Relaxed structures from a DFT study of an O vacancy near the interface of Al2O3 on As-terminated GaAs(001)

They can include metastable forms and reference structures, such as a clean host or a free molecule. Learned potentials proposed many of the starting structures, and made any amorphous part.

A periodic cell (Al56As56Ga48H4O77, charge +2), relaxed in r2SCAN:
241
Lattice="11.3358 0 0 0 11.3358 0 -0.0883 -0.3394 31.3893" pbc="T T T"
As 10.123 4.009 0.198
As 3.595 3.538 0.276
As 1.15 6.566 0.275
As 7.507 7.343 0.337
As 0.85 0.407 0.385
H 11.292 5.265 0.38
As 10.305 10.025 0.571
As 4.823 10.161 0.74
As 6.529 0.585 0.929
Ga 8.49 5.412 1.555
Ga 11.262 2.483 1.714
Ga 2.693 5.293 1.7
Ga 5.332 2.673 1.753
Ga 0.031 8.069 1.807
Ga 5.857 8.207 1.9
Ga 2.737 11.029 1.902
Ga 8.544 10.933 2.086
As 7.035 3.966 3.009
As 4.21 6.762 3.062
As 1.339 3.88 3.209
As 9.846 6.728 3.184
As 4.104 1.175 3.301
As 9.891 1.184 3.287
As 1.423 9.493 3.256
As 7.118 9.552 3.471
Ga 5.628 5.358 4.508
Ga 8.394 2.603 4.599
Ga 11.26 5.307 4.602
Ga 2.849 8.092 4.636
Ga -0.011 10.995 4.627
Ga 2.722 2.558 4.724
Ga 5.588 11.058 4.679
Ga 8.531 8.089 4.759
As 7.034 1.143 6.031
As 9.833 3.945 6.046
As 4.227 3.978 6.011
As 1.381 6.708 6.014
As 7.011 6.702 6.049
As 4.193 9.583 6.043
As 1.351 1.075 6.08
As 9.927 9.591 6.068
Ga 5.611 2.549 7.446
Ga 5.622 8.175 7.449
Ga 8.462 11.024 7.436
Ga 11.248 2.497 7.458
Ga 2.797 5.342 7.466
Ga 8.431 5.328 7.49
Ga 0.001 8.152 7.45
Ga 2.781 10.997 7.482
As 4.212 1.11 8.846
As 1.361 3.909 8.848
As 9.876 6.763 8.847
As 7.046 9.599 8.841
As 9.855 1.088 8.88
As 7.018 3.921 8.89
As 4.199 6.779 8.867
As 1.377 9.564 8.879
Ga 2.788 2.512 10.278
Ga 8.433 2.5 10.296
Ga 11.273 5.327 10.265
Ga 5.617 5.372 10.282
Ga 2.79 8.176 10.312
Ga 8.458 8.174 10.264
Ga 5.641 11.037 10.259
Ga 11.272 10.972 10.271
As 1.374 1.05 11.64
As 7.047 1.085 11.719
As 4.202 3.967 11.674
As 9.815 3.956 11.688
As 1.363 6.72 11.683
As 7.054 6.764 11.696
As 4.228 9.626 11.664
As 9.842 9.574 11.702
Ga 11.244 2.463 12.976
Ga 5.657 2.589 13.074
Ga 2.781 5.344 13.142
Ga 11.234 8.1 13.077
Ga 5.655 8.226 13.065
Ga 2.824 11.033 13.1
Ga 8.411 5.349 13.195
Ga 8.447 10.982 13.166
As 4.217 1.23 14.445
As 1.327 3.803 14.389
As 1.38 9.501 14.392
As 9.886 1.113 14.474
As 4.256 6.845 14.492
As 6.997 3.929 14.637
As 9.869 6.741 14.614
As 6.984 9.584 14.594
Ga 0.113 11.049 15.765
Ga 5.617 -0.139 15.882
Ga 11.203 5.069 15.866
Ga 2.806 8.228 15.927
Ga 2.746 2.534 15.951
Ga 8.506 2.479 16.012
Ga 5.446 5.326 16.009
Ga 8.442 8.195 16.066
As 1.878 6.105 16.977
As 9.839 9.871 17.078
As 3.662 10.282 17.143
As 1.752 0.659 17.305
As 7.101 1.028 17.446
As 10.129 3.587 17.443
As 3.645 4.369 17.419
As 7.032 6.657 17.491
H 6.057 2.128 17.717
H 1.366 6.328 18.381
Al 8.713 5.193 18.549
Al 10.027 9.851 19.416
Al 3.986 10.662 19.515
O 9.712 6.108 19.674
Al 6.378 7.301 19.746
O 10.849 8.32 19.936
O 3.19 1.06 19.956
O 5.567 0.211 20.121
O 8.21 4.301 20.118
O 8.403 10.041 20.079
O 2.381 10.105 20.113
O 2.24 7.398 20.22
Al 7.355 0.05 20.368
Al 1.51 0.424 20.417
O 5.534 3.217 20.395
O 5.042 6.221 20.434
Al 1.139 8.889 20.385
O 8.344 1.543 20.527
O 11.27 10.713 20.459
Al 4.664 1.681 20.58
O 0.428 1.957 20.59
Al 4.005 7.754 20.579
O 0.315 4.696 20.666
Al 7.307 3.011 20.776
O 2.8 4.438 20.834
Al 1.636 5.853 20.806
O 7.726 7.674 20.823
Al 9.848 4.767 20.913
Al 9.568 7.403 20.91
Al 4.585 4.645 21.122
Al 10.076 1.597 21.243
Al 1.336 3.359 21.163
Al 7.853 9.161 21.896
O 9.758 3.223 22.022
O 9.718 6.042 22.172
O 9.59 8.869 22.161
O 1.009 8.991 22.158
O 7.31 10.88 22.162
O 1.837 0.674 22.263
O 4.414 1.756 22.329
O 3.763 7.753 22.374
Al 10.905 10.098 22.388
O 10.201 0.427 22.541
O 1.397 6.317 22.522
O 7.064 2.864 22.555
O 4.87 4.499 22.846
O 4.197 10.278 22.921
Al 3.461 0.425 23.019
O 1.414 3.438 22.992
Al 2.095 7.903 22.993
O 6.683 8.504 23.186
Al 4.936 8.801 23.227
Al 5.494 2.639 23.426
Al 8.626 3.021 23.39
Al 1.352 1.751 23.621
Al 7.543 0.206 23.788
Al 1.315 5.082 23.776
Al 9.525 5.929 23.894
O 11.231 10.317 24.191
O 8.659 1.536 24.261
O 8.509 4.477 24.342
O 6.024 0.925 24.354
O 2.772 1.118 24.51
O 8.743 7.373 24.474
Al 10.067 0.389 24.562
Al 4.627 5.048 24.588
O 2.795 5.584 24.617
O 8.685 10.398 24.6
O -0.019 1.775 24.657
O 11.093 5.397 24.668
O 2.078 8.465 24.658
Al 6.726 7.652 24.826
O 4.915 8.218 24.91
O 5.011 3.318 24.952
O 6.293 5.912 25.018
Al 9.117 8.861 25.362
Al 0.793 9.486 25.395
Al 7.508 4.854 25.81
Al 3.499 8.98 25.799
Al 5.624 0.352 25.99
O 4.263 10.577 25.958
Al 2.869 0.515 26.196
O 7.561 8.495 26.282
O 10.739 8.72 26.297
Al -0.006 1.957 26.428
Al 2.772 6.014 26.401
O 1.917 10.322 26.401
O 10.308 0.493 26.533
O 4.182 5.014 26.511
Al 10.826 5.135 26.487
O 8.976 5.58 26.609
Al 4.763 3.364 26.724
O 4.479 1.505 26.845
O 1.723 1.844 26.843
O 7.002 0.052 26.929
O 10.634 3.465 26.965
O 6.591 3.81 26.975
O 1.161 5.596 26.953
O 3.189 7.67 26.977
Al 7.715 8.374 28.004
Al 11.125 8.672 28.111
Al 10.329 0.296 28.297
O 3.755 3.128 28.44
Al 8.831 5.619 28.384
O 7.438 6.708 28.525
Al 6.95 0.111 28.644
Al 1.785 2.367 28.575
O 10.56 5.511 28.618
O 9.412 8.596 28.626
O 11.184 1.773 28.736
Al 6.843 3.544 28.738
O 1.05 7.604 28.686
O 0.2 10.328 28.685
Al 4.461 1.376 28.75
Al 2.971 7.698 28.771
Al 10.563 3.531 28.939
O 8.536 3.964 28.921
Al 1.064 5.729 28.872
O 5.152 -0.259 28.994
O 6.254 1.913 29.011
O 8.801 0.011 29.147
O 2.677 0.875 29.091
O 1.067 3.891 29.122
O 2.922 5.881 29.073
O 7.11 9.514 29.233
O 4.851 7.771 29.306
O 5.688 4.829 29.413
O 2.951 9.418 29.385
Al 3.921 4.476 29.636
Al 1.76 10.733 29.559
Al 4.768 9.531 29.74
Al 6.108 6.547 29.757
Al 8.799 9.711 29.967
H 6.816 0.402 30.86

A periodic cell (Al56As56Ga48H4O77, charge +2), relaxed in r2SCAN:
241
Lattice="11.3358 0 0 0 11.3358 0 -0.0883 -0.3394 31.3893" pbc="T T T"
As 10.116 4.013 0.221
As 3.589 3.541 0.277
As 1.124 6.549 0.305
As 7.49 7.328 0.342
As 0.842 0.394 0.389
H 11.276 5.261 0.417
As 10.289 10.018 0.568
As 4.812 10.148 0.74
As 6.516 0.575 0.936
Ga 8.466 5.407 1.573
Ga 11.257 2.466 1.726
Ga 2.688 5.278 1.719
Ga 5.318 2.662 1.758
Ga 0.006 8.063 1.829
Ga 5.846 8.193 1.903
Ga 2.727 11.014 1.907
Ga 8.532 10.921 2.091
As 7.024 3.945 3.027
As 4.201 6.752 3.081
As 1.333 3.863 3.227
As 9.829 6.713 3.208
As 4.094 1.159 3.312
As 9.88 1.168 3.3
As 1.412 9.48 3.27
As 7.107 9.536 3.479
Ga 5.619 5.341 4.525
Ga 8.385 2.584 4.618
Ga 11.251 5.29 4.62
Ga 11.313 10.98 4.643
Ga 2.716 2.538 4.741
Ga 2.835 8.075 4.653
Ga 5.579 11.04 4.693
Ga 8.516 8.077 4.779
As 4.224 3.954 6.031
As 1.377 6.684 6.035
As 1.348 1.051 6.099
As 7.03 1.117 6.051
As 9.83 3.92 6.067
As 7.005 6.68 6.071
As 4.189 9.56 6.061
As 9.921 9.571 6.087
Ga 5.607 2.524 7.468
Ga 11.245 2.472 7.481
Ga 2.793 5.317 7.489
Ga 8.426 5.305 7.511
Ga -0.005 8.13 7.469
Ga 5.616 8.152 7.472
Ga 2.778 10.971 7.503
Ga 8.457 11 7.463
As 4.217 1.076 8.869
As 9.86 1.056 8.905
As 1.366 3.876 8.873
As 7.024 3.888 8.912
As 4.205 6.743 8.893
As 9.88 6.734 8.867
As 1.379 9.532 8.9
As 7.047 9.565 8.869
Ga 2.788 2.474 10.305
Ga 8.438 2.47 10.324
Ga 5.622 5.335 10.31
Ga 11.273 5.3 10.287
Ga 2.792 8.143 10.333
Ga 8.463 8.141 10.291
Ga 11.276 10.938 10.3
Ga 5.644 11.006 10.29
As 1.381 1.009 11.675
As 7.068 1.04 11.747
As 4.216 3.915 11.7
As 9.829 3.923 11.712
As 1.374 6.682 11.709
As 7.071 6.718 11.724
As 9.851 9.537 11.73
As 4.229 9.587 11.689
Ga 11.243 2.428 13.008
Ga 5.669 2.534 13.102
Ga 11.246 8.067 13.104
Ga 5.668 8.19 13.076
Ga 2.822 10.985 13.141
Ga 2.787 5.292 13.161
Ga 8.427 5.307 13.236
Ga 8.471 10.952 13.208
As 1.349 3.743 14.424
As 1.378 9.459 14.444
As 9.928 1.067 14.529
As 4.247 1.158 14.48
As 4.274 6.793 14.491
As 9.904 6.695 14.647
As 7.009 9.526 14.611
As 7.024 3.857 14.668
Ga 11.227 5.015 15.903
Ga 2.83 8.168 15.93
Ga 0.134 10.989 15.867
Ga 5.631 11.106 15.92
Ga 2.786 2.472 15.98
Ga 5.451 5.256 15.991
Ga 8.521 2.406 16.076
Ga 8.518 8.198 16.08
As 1.91 6.051 17
As 9.672 10.03 17.121
As 3.692 10.174 17.187
As 1.84 0.601 17.382
As 3.68 4.322 17.43
As 7.068 6.618 17.441
As 7.042 0.985 17.531
As 10.147 3.535 17.483
H 5.969 2.082 17.714
H 1.431 6.29 18.415
Al 8.738 5.16 18.559
Al 9.998 9.844 19.436
Al 4.191 10.164 19.586
O 9.738 6.096 19.667
Al 6.541 7.125 19.707
O 10.881 8.332 19.933
O 5.283 0.249 20.1
O 8.163 4.339 20.131
O 8.353 10.1 20.1
O 2.226 7.511 20.219
O 2.484 10.358 20.151
Al 7.227 0.105 20.3
O 2.703 1.98 20.255
Al 1.44 0.578 20.421
O 5.456 3.245 20.41
O 5.119 6.297 20.43
Al 1.167 9.069 20.378
O -0.006 10.669 20.426
O 8.227 1.584 20.548
Al 4.42 1.78 20.562
O 0.235 1.971 20.601
O 0.362 4.644 20.608
Al 3.989 7.72 20.612
Al 7.225 3.06 20.798
O 2.84 4.672 20.784
Al 1.574 5.924 20.768
O 7.766 7.689 20.799
Al 1.527 3.273 20.92
Al 9.897 4.747 20.91
Al 9.62 7.407 20.907
Al 4.574 4.716 21.125
Al 9.962 1.65 21.274
Al 7.858 9.212 21.85
O 9.674 3.265 22.048
O 9.597 8.899 22.131
O 7.193 10.9 22.118
O 9.75 6.048 22.152
O 1.048 9.06 22.155
O 1.749 0.617 22.287
O 4.383 1.688 22.337
O 3.776 7.707 22.393
Al 10.92 10.128 22.376
O 10.115 0.406 22.505
O 1.332 6.375 22.489
O 6.996 2.901 22.578
O 4.844 4.533 22.838
O 1.476 3.446 22.87
Al 3.384 0.385 23.02
Al 2.088 7.923 22.977
O 4.109 10.229 22.991
O 6.678 8.506 23.151
Al 4.931 8.79 23.24
Al 5.436 2.599 23.431
Al 8.554 3.056 23.403
Al 1.337 1.808 23.559
Al 7.499 0.217 23.745
Al 1.316 5.063 23.669
Al 9.531 5.934 23.869
O 8.617 1.55 24.235
O 11.191 10.329 24.184
O 5.997 0.929 24.358
O 8.493 4.509 24.353
Al 10.031 0.409 24.513
O 2.73 1.14 24.498
O 8.751 7.382 24.452
O -0.048 1.808 24.594
Al 4.602 5.058 24.568
O 11.097 5.365 24.619
O 2.762 5.593 24.572
O 8.643 10.411 24.563
O 2.063 8.471 24.652
Al 6.732 7.66 24.808
O 4.968 3.325 24.941
O 4.925 8.228 24.922
O 6.279 5.927 25.015
Al 9.113 8.883 25.33
Al 0.778 9.505 25.375
Al 7.495 4.886 25.815
Al 3.488 8.99 25.784
Al 5.604 0.357 25.99
O 4.239 10.588 25.967
Al 2.842 0.531 26.176
Al 2.728 6.034 26.346
O 7.57 8.5 26.265
O 10.727 8.739 26.282
Al -0.018 1.981 26.36
Al 10.82 5.126 26.424
O 1.889 10.341 26.39
O 10.293 0.531 26.509
O 4.137 5.032 26.49
O 8.988 5.593 26.613
Al 4.73 3.384 26.712
O 4.458 1.517 26.837
O 1.692 1.855 26.833
O 6.981 0.053 26.928
O 1.125 5.624 26.941
O 10.634 3.474 26.956
O 6.567 3.835 26.966
O 3.161 7.676 26.96
Al 7.713 8.385 27.989
Al 11.117 8.69 28.092
Al 10.319 0.329 28.274
O 3.747 3.143 28.433
Al 8.832 5.626 28.389
O 7.436 6.718 28.521
Al 6.936 0.124 28.64
Al 1.741 2.364 28.567
O 9.409 8.608 28.617
Al 4.444 1.389 28.736
Al 6.825 3.556 28.725
O 10.546 5.505 28.681
O 1.032 7.617 28.686
O 0.183 10.349 28.671
O 11.167 1.79 28.77
Al 2.957 7.705 28.752
Al 10.557 3.551 28.934
O 8.521 3.968 28.916
Al 1.045 5.74 28.856
O 5.138 -0.245 29.002
O 6.241 1.923 29.003
O 8.794 0.032 29.132
O 2.657 0.888 29.084
O 1.065 3.903 29.116
O 2.898 5.899 29.095
O 7.111 9.524 29.226
O 4.842 7.783 29.291
O 5.67 4.842 29.405
O 2.935 9.424 29.376
Al 1.745 10.742 29.544
Al 3.902 4.487 29.628
Al 6.097 6.557 29.744
Al 4.749 9.54 29.732
Al 8.802 9.734 29.943
H 6.804 0.398 30.868

A periodic cell (Al56As56Ga48H4O77, charge -1, net moment 1 μB), relaxed in r2SCAN:
241
Lattice="11.3358 0 0 0 11.3358 0 -0.0883 -0.3394 31.3893" pbc="T T T"
As 9.629 3.475 0.054
As 3.641 3.541 0.268
As 1.128 6.541 0.273
As 7.535 7.305 0.311
As 0.873 0.402 0.38
H 0.061 5.484 0.506
As 10.321 10.023 0.551
As 4.856 10.153 0.735
As 6.564 0.59 0.921
Ga 8.577 5.283 1.404
Ga 11.165 2.521 1.628
Ga 2.707 5.278 1.697
Ga 5.38 2.682 1.755
Ga 0.037 8.072 1.817
Ga 5.898 8.18 1.879
Ga 2.757 11.02 1.887
Ga 8.577 10.942 2.081
As 7.075 3.972 3.009
As 4.24 6.742 3.055
As 9.842 6.681 3.126
As 1.321 3.852 3.158
As 4.126 1.167 3.285
As 9.94 1.162 3.298
As 1.443 9.486 3.255
As 7.146 9.538 3.454
Ga 5.653 5.329 4.505
Ga 8.415 2.573 4.584
Ga 11.275 5.295 4.566
Ga 2.871 8.073 4.625
Ga 0.006 10.973 4.64
Ga 2.716 2.545 4.689
Ga 8.551 8.044 4.723
Ga 5.608 11.039 4.668
As 7.055 1.118 6.032
As 9.859 3.925 6.036
As 4.231 3.95 6.002
As 1.4 6.682 6.006
As 4.219 9.561 6.043
As 1.379 1.055 6.084
As 7.033 6.681 6.051
As 9.942 9.546 6.06
Ga 5.627 2.523 7.441
Ga 0.023 8.124 7.45
Ga 8.484 10.99 7.435
Ga 11.273 2.478 7.457
Ga 2.816 5.317 7.465
Ga 8.459 5.303 7.487
Ga 5.649 8.152 7.454
Ga 2.811 10.975 7.488
As 4.242 1.084 8.862
As 9.881 1.058 8.881
As 1.385 3.884 8.861
As 7.044 3.893 8.891
As 4.227 6.749 8.876
As 9.905 6.736 8.855
As 1.402 9.537 8.883
As 7.072 9.57 8.858
Ga 2.811 2.48 10.296
Ga 8.462 2.474 10.307
Ga 5.649 5.342 10.297
Ga 11.301 5.303 10.28
Ga 2.817 8.146 10.322
Ga 8.492 8.146 10.285
Ga 11.299 10.943 10.287
Ga 5.671 11.011 10.283
As 1.393 1.023 11.666
As 7.092 1.05 11.74
As 4.235 3.93 11.693
As 9.845 3.934 11.7
As 1.392 6.694 11.703
As 7.091 6.732 11.718
As 9.873 9.547 11.728
As 4.245 9.6 11.681
Ga 11.253 2.437 13.007
Ga 5.693 2.546 13.097
Ga 11.273 8.071 13.109
Ga 5.692 8.211 13.077
Ga 2.834 10.993 13.138
Ga 2.814 5.307 13.162
Ga 8.456 5.321 13.236
Ga 8.491 10.961 13.217
As 1.364 3.76 14.416
As 9.954 1.077 14.533
As 4.268 1.167 14.471
As 4.304 6.809 14.493
As 1.389 9.477 14.453
As 7.039 9.528 14.621
As 7.043 3.875 14.661
As 9.915 6.719 14.655
Ga 11.243 5.028 15.899
Ga 2.86 8.192 15.93
Ga 0.118 10.962 15.9
Ga 5.643 11.105 15.924
Ga 2.803 2.479 15.968
Ga 5.515 5.305 16.018
Ga 8.531 2.416 16.08
Ga 8.537 8.195 16.134
As 1.936 6.067 16.984
As 9.576 10.135 17.137
As 3.716 10.18 17.21
As 1.853 0.614 17.368
As 3.709 4.334 17.409
As 7.02 1.023 17.535
As 10.146 3.568 17.482
As 7.083 6.65 17.493
H 5.924 2.115 17.681
H 1.482 6.317 18.402
Al 8.733 5.193 18.592
Al 9.999 9.856 19.425
Al 4.178 10.112 19.638
O 9.781 6.085 19.692
Al 6.471 7.5 19.72
O 10.875 8.355 19.947
O 5.253 0.262 20.122
O 8.206 4.31 20.139
O 8.388 10.122 20.141
O 2.434 10.414 20.132
O 2.157 7.499 20.244
Al 7.192 0.075 20.312
O 2.693 2.003 20.265
Al 1.422 0.597 20.427
O 5.457 3.274 20.418
O 5.103 6.382 20.394
Al 1.161 9.089 20.386
O -0.036 10.694 20.454
O 8.205 1.567 20.566
Al 4.413 1.806 20.56
O 0.225 1.985 20.619
O 0.371 4.634 20.641
Al 3.934 7.763 20.597
Al 7.225 3.06 20.795
O 2.85 4.69 20.812
Al 1.564 5.921 20.812
O 7.836 7.657 20.831
Al 1.537 3.28 20.945
Al 9.904 4.738 20.928
Al 9.639 7.403 20.928
Al 4.602 4.796 21.103
Al 9.947 1.641 21.279
Al 7.866 9.203 21.831
O 9.678 3.254 22.068
O 7.186 10.894 22.139
O 9.783 6.034 22.181
O 9.607 8.903 22.176
O 1.05 9.084 22.167
O 1.746 0.638 22.299
O 4.374 1.709 22.341
O 3.761 7.712 22.402
Al 10.91 10.143 22.38
O 10.107 0.423 22.534
O 1.322 6.382 22.531
O 6.996 2.915 22.583
O 4.864 4.577 22.829
O 1.483 3.456 22.901
Al 3.385 0.397 23.021
Al 2.082 7.939 22.983
O 4.11 10.239 23.023
O 6.686 8.504 23.157
Al 4.937 8.789 23.218
Al 5.429 2.629 23.419
Al 8.551 3.059 23.413
Al 1.335 1.816 23.58
Al 1.316 5.069 23.705
Al 7.498 0.222 23.752
Al 9.547 5.93 23.894
O 11.194 10.348 24.195
O 8.608 1.56 24.257
O 5.995 0.941 24.363
O 8.498 4.509 24.369
Al 10.029 0.423 24.526
O 2.733 1.143 24.507
O 8.758 7.38 24.461
O -0.05 1.821 24.616
Al 4.608 5.081 24.566
O 2.765 5.598 24.598
O 8.646 10.426 24.581
O 11.105 5.362 24.661
O 2.064 8.492 24.659
Al 6.741 7.664 24.801
O 4.937 3.339 24.928
O 4.929 8.226 24.91
O 6.292 5.934 25.025
Al 9.12 8.89 25.32
Al 0.782 9.526 25.383
Al 7.507 4.894 25.832
Al 3.504 8.987 25.77
Al 5.6 0.362 25.99
O 4.237 10.587 25.981
Al 2.841 0.544 26.186
O 7.571 8.518 26.254
O 10.731 8.747 26.282
Al -0.023 1.995 26.387
Al 2.737 6.03 26.375
O 1.877 10.37 26.404
O 10.294 0.537 26.52
O 4.161 5.05 26.498
Al 10.827 5.119 26.476
O 9 5.617 26.617
Al 4.73 3.392 26.705
O 4.457 1.523 26.832
O 1.699 1.882 26.829
O 6.976 0.057 26.931
O 10.624 3.473 26.993
O 6.56 3.828 26.951
O 1.139 5.615 26.971
O 3.168 7.687 26.956
Al 7.712 8.406 27.976
Al 11.118 8.694 28.092
Al 10.33 0.33 28.283
O 3.76 3.157 28.422
Al 8.839 5.66 28.393
O 7.426 6.742 28.492
Al 6.94 0.142 28.643
Al 1.722 2.366 28.572
O 9.408 8.609 28.611
Al 4.445 1.404 28.735
Al 6.814 3.575 28.723
O 10.551 5.52 28.696
O 1.042 7.63 28.678
Al 2.962 7.718 28.747
O 0.188 10.347 28.672
O 11.208 1.776 28.764
O 8.481 4.027 28.886
Al 1.048 5.748 28.9
O 5.141 -0.23 29.004
O 6.239 1.935 28.989
O 8.8 0.02 29.119
O 2.663 0.895 29.07
Al 10.551 3.545 29.075
O 2.913 5.909 29.076
O 1.074 3.906 29.157
O 7.107 9.534 29.22
O 4.846 7.796 29.283
O 5.665 4.865 29.387
O 2.945 9.434 29.373
Al 1.75 10.749 29.547
Al 3.907 4.497 29.62
Al 6.108 6.574 29.733
Al 4.761 9.551 29.732
Al 8.8 9.729 29.949
H 6.856 0.416 30.855

A periodic cell (Al56As56Ga48H4O77), relaxed in r2SCAN:
241
Lattice="11.3358 0 0 0 11.3358 0 -0.0883 -0.3394 31.3893" pbc="T T T"
As 9.633 3.453 0.047
As 3.647 3.522 0.253
As 1.147 6.532 0.271
As 7.541 7.299 0.295
As 0.891 0.402 0.372
H 0.081 5.475 0.508
As 10.344 10.019 0.556
As 4.865 10.149 0.732
As 6.578 0.583 0.911
Ga 8.594 5.28 1.396
Ga 11.186 2.518 1.62
Ga 5.397 2.678 1.744
Ga 2.729 5.269 1.689
Ga 0.059 8.072 1.815
Ga 5.913 8.18 1.875
Ga 2.773 11.023 1.885
Ga 8.598 10.942 2.079
As 7.092 3.973 2.999
As 4.258 6.74 3.046
As 9.861 6.68 3.117
As 1.339 3.852 3.15
As 4.145 1.17 3.279
As 9.959 1.166 3.293
As 1.463 9.488 3.251
As 7.164 9.54 3.446
Ga 5.675 5.333 4.498
Ga 8.436 2.579 4.577
Ga 11.296 5.299 4.558
Ga 2.894 8.077 4.618
Ga 0.027 10.978 4.635
Ga 2.737 2.549 4.683
Ga 8.572 8.048 4.715
Ga 5.629 11.044 4.661
As 7.077 1.125 6.024
As 9.88 3.933 6.03
As 4.252 3.957 5.996
As 1.42 6.688 5.997
As 7.054 6.688 6.045
As 4.242 9.567 6.036
As 1.4 1.062 6.08
As 9.962 9.552 6.052
Ga 5.651 2.533 7.431
Ga 0.046 8.133 7.439
Ga 5.673 8.164 7.448
Ga 8.508 11 7.426
Ga 11.295 2.49 7.451
Ga 2.838 5.327 7.457
Ga 8.481 5.314 7.48
Ga 2.836 10.983 7.48
As 9.929 6.748 8.85
As 4.267 1.096 8.855
As 9.903 1.07 8.875
As 1.407 3.899 8.857
As 7.065 3.904 8.885
As 4.247 6.763 8.869
As 1.424 9.547 8.876
As 7.098 9.584 8.855
Ga 2.837 2.494 10.283
Ga 8.487 2.489 10.297
Ga -0.012 5.322 10.276
Ga 5.671 5.357 10.284
Ga 2.836 8.159 10.314
Ga 8.522 8.162 10.277
Ga -0.009 10.958 10.275
Ga 5.701 11.031 10.277
As 1.42 1.04 11.658
As 7.12 1.075 11.745
As 9.873 3.945 11.696
As 4.253 3.95 11.685
As 1.411 6.713 11.71
As 7.118 6.743 11.705
As 4.266 9.62 11.668
As 9.904 9.569 11.724
Ga 11.286 2.453 13.001
Ga 5.715 8.226 13.044
Ga 5.72 2.584 13.086
Ga 11.297 8.101 13.113
Ga 2.867 11.02 13.123
Ga 2.826 5.314 13.159
Ga 8.481 5.333 13.22
Ga 8.535 10.99 13.211
As 1.381 3.764 14.437
As 10.004 1.101 14.549
As 4.294 1.204 14.462
As 4.332 6.821 14.464
As 1.427 9.515 14.46
As 9.935 6.728 14.645
As 7.064 9.545 14.582
As 7.067 3.902 14.668
Ga 11.252 5.047 15.906
Ga 2.887 8.185 15.896
Ga 0.155 10.971 15.932
Ga 5.704 11.148 15.869
Ga 2.863 2.519 15.987
Ga 5.529 5.341 16.008
Ga 8.568 2.449 16.07
Ga 8.537 8.199 16.087
As 1.956 6.089 16.964
As 9.574 10.131 17.084
As 3.793 10.199 17.156
As 1.958 0.609 17.42
As 3.736 4.376 17.42
As 7.079 1.024 17.523
As 10.107 3.641 17.515
As 7.036 6.735 17.498
H 5.986 2.114 17.716
H 1.512 6.368 18.37
Al 8.657 5.253 18.608
Al 10.088 9.898 19.338
Al 4.545 10.169 19.47
O 9.721 6.137 19.699
Al 6.273 7.607 19.667
O 10.801 8.413 20.04
O 0.357 10.657 20.002
O 5.342 0.383 20.098
O 8.514 10.243 20.138
O 8.142 4.383 20.183
O 2.041 7.419 20.205
O 2.994 9.663 20.245
Al 7.29 0.172 20.27
Al 1.378 0.765 20.262
O 2.699 2.063 20.258
O 4.909 6.547 20.303
Al 1.176 9.048 20.359
O 5.411 3.395 20.486
O 8.18 1.683 20.587
Al 4.425 1.895 20.581
O 0.181 2.053 20.564
Al 3.734 7.945 20.566
O 0.3 4.655 20.688
O 7.697 7.812 20.728
O 2.787 4.7 20.848
Al 7.161 3.151 20.868
Al 9.839 4.781 20.939
Al 1.496 5.914 20.87
Al 9.525 7.444 20.913
Al 1.508 3.328 20.981
Al 4.533 4.96 21.121
Al 9.919 1.69 21.26
Al 7.833 9.245 21.839
O 9.651 3.276 22.09
O 7.2 10.924 22.115
O 1.764 0.627 22.163
O 9.663 6.07 22.181
O 9.525 8.86 22.241
O 0.998 9.117 22.157
O 10.193 0.331 22.312
O 4.387 1.692 22.356
O 3.666 7.844 22.353
Al 10.833 10.039 22.518
O 1.271 6.4 22.58
O 6.945 2.909 22.658
O 4.841 5.044 22.802
O 1.435 3.424 22.912
Al 3.354 0.355 22.951
Al 2.019 7.964 23.013
O 4.231 10.291 23.069
O 6.685 8.524 23.166
Al 4.928 8.773 23.21
Al 8.54 3.043 23.436
Al 1.287 1.748 23.534
Al 5.502 2.341 23.546
Al 1.292 5.055 23.735
Al 7.538 0.141 23.756
Al 9.513 5.913 23.903
O 8.654 1.486 24.177
O 11.169 10.351 24.254
O 6.048 0.842 24.43
O 2.683 1.057 24.449
O 8.497 4.475 24.406
Al 4.614 5.127 24.533
O 8.733 7.358 24.495
O -0.058 1.757 24.64
O 2.716 5.598 24.633
O 8.665 10.384 24.621
Al 10.018 0.391 24.71
O 11.071 5.351 24.659
O 2.053 8.553 24.677
O 4.908 3.342 24.823
Al 6.751 7.632 24.8
O 4.916 8.154 24.879
O 6.313 5.925 25.079
Al 9.1 8.839 25.389
Al 0.77 9.543 25.459
Al 3.538 8.902 25.759
Al 7.51 4.882 25.867
O 4.192 10.521 26.006
Al 5.586 0.253 26.052
Al 2.812 0.536 26.167
O 7.537 8.504 26.277
O 10.716 8.73 26.317
Al -0.009 1.989 26.435
Al 2.721 5.973 26.412
O 4.166 5.014 26.468
Al 10.805 5.106 26.477
O 1.777 10.459 26.476
O 10.26 0.535 26.562
Al 4.728 3.357 26.637
O 8.999 5.618 26.645
O 4.458 1.491 26.784
O 1.728 1.928 26.794
O 6.546 3.765 26.917
O 6.985 -0.011 26.959
O 10.598 3.463 26.984
O 1.106 5.597 26.986
O 3.152 7.65 26.953
Al 7.681 8.383 28.005
Al 11.093 8.668 28.139
Al 10.319 0.31 28.334
O 3.741 3.125 28.391
Al 8.829 5.643 28.427
O 7.403 6.715 28.494
Al 1.771 2.378 28.55
O 9.379 8.578 28.633
Al 6.935 0.11 28.677
Al 4.438 1.379 28.722
O 11.228 1.764 28.712
Al 6.791 3.547 28.705
O 10.537 5.492 28.744
O 1.032 7.611 28.69
O 0.16 10.32 28.706
Al 2.952 7.698 28.751
O 8.449 4.006 28.878
Al 1.033 5.732 28.921
O 5.126 -0.258 28.98
O 2.662 0.876 29.037
O 6.222 1.906 28.975
O 2.907 5.88 29.033
Al 10.562 3.529 29.092
O 8.788 -0.011 29.151
O 1.08 3.888 29.158
O 7.083 9.512 29.248
O 4.83 7.77 29.284
O 5.648 4.838 29.362
O 2.938 9.415 29.367
Al 1.749 10.736 29.534
Al 3.895 4.468 29.599
Al 6.089 6.543 29.738
Al 4.755 9.529 29.734
Al 8.778 9.689 29.991
H 6.86 0.414 30.841
